Simulation summary

According to r2SCAN meta-GGA, Li3Tl3PtO8 in R-3m, rhombohedral has a volume of 12 Å³ per atom.

At the r2SCAN meta-GGA level, Zr2Rh2Cu2InAl in P-4m2 shows an electrons per atom (filled shells, In 5s) of 1.1, a band centre from the Fermi level (filled shells, In 5s) of -6.52 eV, an electrons per atom (filled shells, In 5p) of 2.5, a band centre from the Fermi level (filled shells, In 5p) of -3.02 eV, an electrons per atom (filled shells, Al 3p) of 2.5 and a band centre from the Fermi level (filled shells, Al 3p) of -3.12 eV.

At the r²SCAN+rVV10 level, Pb3Se2Cl2 in C2/m, monoclinic shows a nearest neighbours (Pb–Se) of 2.86 Å and a nearest neighbours (Pb–Cl) of 2.88 Å.

At the r2SCAN meta-GGA level, ZrAlGe in Cmcm, orthorhombic shows a colour CIELAB (L*) of 78, a colour CIELAB (a*) of -2, a colour CIELAB (b*) of 0.00 and a colour CIELAB (C*) of 2.

According to r2SCAN meta-GGA, sarabauite (CaSb10O10S6) has a mean Bader charge (Ca) of 1.66 e, a mean Bader charge (Sb) of 1.68 e, a mean Bader charge (O) of -1.31 e and a mean Bader charge (S) of -0.91 e.

According to r2SCAN meta-GGA, Mg4PdPt5 in Pmmm, orthorhombic has a mean Bader basin volume (Mg) of 5.2 Å³, a mean Bader basin volume (Pd) of 15.1 Å³ and a mean Bader basin volume (Pt) of 23.7 Å³.

At the r2SCAN meta-GGA level, Mn7InN2 in P4/mmm, tetragonal shows a shear modulus of 70.7 GPa, a Young's modulus of 174 GPa, a Poisson ratio of 0.23, a density of 6.72 g/cm³, a hydrostatic bulk modulus of 108 GPa and a universal anisotropy index of 0.03.

According to r²SCAN + spin-orbit coupling, CuPt-ordered InGaP2 in R3m has a valence spin splitting of 0.00 meV and a conduction spin splitting of 0.00 meV.

According to r²SCAN+rVV10, Rb3Ag2CeCl9 in P-3m1, trigonal has a mean Bader basin volume (Rb) of 30.8 Å³, a mean Bader basin volume (Ag) of 17.6 Å³, a mean Bader basin volume (Ce) of 17.7 Å³ and a mean Bader basin volume (Cl) of 32.7 Å³.

According to HSE06 hybrid DFT, MnF5 in Pbcm, orthorhombic has a theoretical band gap of 2.2 eV.

According to r²SCAN+U+rVV10, K6Fe3Br14 in P1 has an effective density of valence states at 300 K of 4e+20 per cm³, a distance to the next valence band of its spin of 0.84 eV and a distance to the valence top of the other spin of 0.77 eV.

According to r²SCAN+U, FrBa2Co2F9 in R3m, rhombohedral has a volume of 16 Å³ per atom.

At the r2SCAN meta-GGA level, Rb2Mg3HgF12 in R-3m shows an electrons per atom (filled shells, Rb 4p) of 6.0, a band centre from the valence band top (filled shells, Rb 4p) of -7.55 eV, an electrons per atom (filled shells, Hg 5d) of 9.3, a band centre from the valence band top (filled shells, Hg 5d) of -5.94 eV, an electrons per atom (filled shells, F 2p) of 5.7 and a band centre from the valence band top (filled shells, F 2p) of -1.76 eV.

At the r2SCAN meta-GGA level, Zr2NiP2 in P63/mmc, hexagonal shows an interband ε2 (0.5 eV) of 43, an interband ε2 (0.75 eV) of 44, an interband ε2 (1 eV) of 38, an interband ε2 (1.25 eV) of 30, an interband ε2 (1.5 eV) of 26 and an interband ε2 (2 eV) of 22.

According to r2SCAN meta-GGA, Pd7Pt3 in C2/m, monoclinic has a states at the Fermi level per eV per atom of its element (Pd 4d) of 1.34 and a states at the Fermi level per eV per atom of its element (Pt 5d) of 1.51.

According to r2SCAN meta-GGA, Ba4Eu4Zn3PtO15 in P63mc, hexagonal has a hole mass (in the ab plane) of 20 m_e and a hole mass (along c) of 18 m_e.